Computed values

Q: What does MS-B86bl give for Ta replacing Mg (Ta_Mg) in karrooite (MgTi2O5) (1 out of 6) (remark: doubtful)?
A: The net spin moment of the cell is 0.999 μB.

Q: What does PBEsol give for Eu replacing La (Eu_La) in 3R-LaCuO2 (6.25% Eu doping)?
A: The net spin moment of the cell is 6 μB and the largest spin moment on one atom is 6.177 μB.

Q: What does MGGAC give for neutral H in an interstitial position (H_i) in LaPbSbO6 (P312, #149) (27-site supercell)?
A: The net spin moment of the cell is 0.998 μB and the largest spin moment on one atom is 0.324 μB.

Q: What does r²SCAN give for a neutral Mg vacancy (site 1 of 2) in Mg2HfTiN4 (P2/m) (32-atom cell) (remark: doubtful)?
A: The net spin moment of the cell is 0.357 μB and the largest spin moment on one atom is 0.055 μB.

Task: estimate the MVS result for Ag replacing Sn (Ag_Sn) in ilmenite-type CdSnO3 (25% Ag doping).
Answer: net spin moment of the cell 0.998 μB and largest spin moment on one atom 0.289 μB

Q: What does r2SCAN+D4 give for Lu replacing Ba (Lu_Ba) in BaCuP2O7 (P-1, #2) (1 out of 4)?
A: The net spin moment of the cell is 3 μB and the largest spin moment on one atom is 0.651 μB.

Q: What does PBEsol give for Zn replacing Au (Zn_Au) in Sc3CoAu2 (P4/mmm, #123) (12.5% Zn doping) (remark: doubtful)?
A: The net spin moment of the cell is 1.411 μB and the largest spin moment on one atom is 0.656 μB.

Task: estimate the r2SCAN+D3(BJ)-ATM result for Rh substituting for Si in cubic CaSiO3 perovskite (Pm-3m) (1 in 8).
Answer: net spin moment of the cell 1 μB and largest spin moment on one atom 0.442 μB

Task: estimate the RS-DDH result for Mo substituting for Te in InSiTe3 (P-31m) (1 in 18) (remark: doubtful).
Answer: net spin moment of the cell 2 μB

Q: What does r²SCAN give for neutral antisite Ga on the Se sublattice (Ga_Se) (site 3 of 4) in a sheet of ordered In0.875Ga0.125Se (32-site supercell) (remark: doubtful)?
A: The net spin moment of the cell is 0.333 μB and the largest spin moment on one atom is 0.059 μB.

Q: What does PBEsol+D3(BJ)+SOC give for Sb replacing Se (Sb_Se) in ordered Mg0.5Cd0.5Se (P-4m2, #115) (1 out of 16) (remark: doubtful: the moment doesn't fit the electron count, so bands are partly filled on this k-mesh)?
A: The net spin moment of the cell is 0.836 μB, the largest spin moment on one atom is 0.184 μB and the largest orbital moment on one atom, in size is 0.031 μB.

Q: What does TM give for Hf substituting for Ta in TlTaF6 (Fm-3m) (1 in 4) (remark: doubtful)?
A: The net spin moment of the cell is 1 μB and the largest spin moment on one atom is 0.166 μB.

Q: What does PBEsol give for Al replacing Si (Al_Si) in SiO2 (Pnnm, #58) (1 out of 16)?
A: The net spin moment of the cell is 1 μB and the largest spin moment on one atom is 0.166 μB.

Task: estimate the r2SCAN+D3(BJ)-ATM result for Ir substituting for Cu in delafossite CuInO2 (R-3m) (1 in 13).
Answer: net spin moment of the cell 2 μB and largest spin moment on one atom 1.161 μB

Q: What does r2SCAN+rVV10 give for a neutral In-on-As antisite (next to 1 Ga and 3 In) in In3Ga4P4As3 (R3m) (42-atom cell) (remark: doubtful: the moment doesn't fit the electron count, so bands are partly filled on this k-mesh)?
A: The net spin moment of the cell is 0.667 μB and the largest spin moment on one atom is 0.074 μB.

Q: What does r²SCAN give for C substituting for Se in zinc-blende ZnSe (F-43m) (12.5% C) (remark: doubtful)?
A: The net spin moment of the cell is 0.344 μB and the largest spin moment on one atom is 0.139 μB.

Task: estimate the r²SCAN result for C replacing P (C_P) in ordered Ga1.5Al1.5N2P (P-4m2, #115) (1 out of 8) (remark: doubtful).
Answer: net spin moment of the cell 0.329 μB and largest spin moment on one atom 0.065 μB

Task: estimate the WC result for Mn replacing Hg (Mn_Hg) in HgTe (P3_221, #154) (1 out of 12).
Answer: net spin moment of the cell 4.999 μB and largest spin moment on one atom 4.190 μB

Q: What does LDA give for a neutral vacant Cl site (Vac_Cl) in CsAgBr2Cl (I4/mmm, #139) (30-site supercell) (remark: doubtful)?
A: The net spin moment of the cell is 0.000 μB and the largest spin moment on one atom is 0.001 μB.

Q: What does PBEsol give for vanadium replacing Sr in tetragonal SrHfO3 (1 out of 8)?
A: The net spin moment of the cell is 3 μB and the largest spin moment on one atom is 2.308 μB.

Task: estimate the r²SCAN result for a neutral S vacancy (next to 1 Au and 3 Cr) in AuCr4GaS8 (F-43m) (28-atom cell) (remark: not the ground state; doubtful: the moment doesn't fit the electron count, so bands are partly filled on this k-mesh).
Answer: net spin moment of the cell 25.65 μB and largest spin moment on one atom 3.243 μB

Q: What does r²SCAN give for S replacing P (S_P) (7-fold site) in Na6WP4 (P6_3mc, #186) (1 out of 16)?
A: The net spin moment of the cell is 1 μB and the largest spin moment on one atom is 0.467 μB.

Task: estimate the rVV10 result for a neutral S interstitial in ZrMo3S5Te3 (P3m1) (36-atom cell) (remark: doubtful).
Answer: net spin moment of the cell 1.166 μB

Q: What does BEEF-vdW give for Fe replacing Co (Fe_Co) in TaNbRu5Co (P4/mmm, #123) (1 out of 4) (remark: doubtful)?
A: The net spin moment of the cell is 0.806 μB.